First-principles data

When LiN3 (C2/m) is measured, the formation enthalpy is 10.8 kJ/mol (298 K). With RPA@r²SCAN, we obtain for LiN3 (space group R-3m) a ΔEf of 0.02 eV/atom.